{"compound": "Ca2NiCuH6", "space_group": "Fm-3m", "system": "spin-orbit: if heavy", "method": "r²SCAN", "phonon-limited resistivity at 300 K along the most conductive direction (r2SCAN, with any spin-orbit correction) [micro-ohm cm]": 6.43, "resistivity anisotropy ρ_max/ρ_min (r2SCAN, with any spin-orbit correction)": 1.00, "resistivity due to phonon scattering at 77 K, calculated with Ziman's formula [micro-ohm cm]": 0.36, "temperature coefficient of the phonon-limited resistivity at 300 K (r2SCAN, with any spin-orbit correction) [% per K]": 0.716, "τ_Drude (300 K, r2SCAN, SOC-corrected where applicable) [fs]": 39.3, "plasma frequency (r2SCAN, with any SOC correction) [eV]": 4.40}
{"compound": "TiAlB4", "space_group": "P6/mmm", "system": "spin-orbit: if heavy", "method": "r²SCAN", "phonon-limited resistivity at 300 K along the most conductive direction (r2SCAN, with any spin-orbit correction) [micro-ohm cm]": 10.53, "resistivity anisotropy ρ_max/ρ_min (r2SCAN, with any spin-orbit correction)": 1.13, "electrical resistivity due to phonon scattering at 77 K in the Ziman approximation, using r2SCAN with any correction for spin-orbit interaction [micro-ohm cm]": 0.37, "temperature coefficient of the phonon-limited resistivity at 300 K (r2SCAN, with any spin-orbit correction) [% per K]": 0.536, "τ_Drude (300 K, r2SCAN, SOC-corrected where applicable) [fs]": 15.0, "plasma frequency (r2SCAN, with any SOC correction) [eV]": 5.35}
{"compound": "La3NiO", "space_group": "Pnma", "system": "spin-orbit: if heavy", "method": "r²SCAN", "phonon-limited resistivity at 300 K along the most conductive direction (r2SCAN, with any spin-orbit correction) [micro-ohm cm]": 134.16, "resistivity anisotropy ρ_max/ρ_min (r2SCAN, with any spin-orbit correction)": 1.50, "electrical resistivity due to phonon scattering at 77 K in the Ziman approximation, using r2SCAN with any correction for spin-orbit interaction [micro-ohm cm]": 35.66, "temperature coefficient of the phonon-limited resistivity at 300 K (r2SCAN, with any spin-orbit correction) [% per K]": 0.344, "τ_Drude (300 K, r2SCAN, SOC-corrected where applicable) [fs]": 7.5, "plasma frequency (r2SCAN, with any SOC correction) [eV]": 1.98}
{"compound": "TiCo4Be3", "space_group": "P4/mmm", "system": "spin-orbit: if heavy", "method": "r²SCAN", "phonon-limited resistivity at 300 K along the most conductive direction (r2SCAN, with any spin-orbit correction) [micro-ohm cm]": 8.60, "resistivity anisotropy ρ_max/ρ_min (r2SCAN, with any spin-orbit correction)": 1.17, "resistivity due to phonon scattering at 77 K, calculated with Ziman's formula [micro-ohm cm]": 0.98, "temperature coefficient of the phonon-limited resistivity at 300 K (r2SCAN, with any spin-orbit correction) [% per K]": 0.405, "τ_Drude (300 K, r2SCAN, SOC-corrected where applicable) [fs]": 27.0, "plasma frequency (r2SCAN, with any SOC correction) [eV]": 4.36}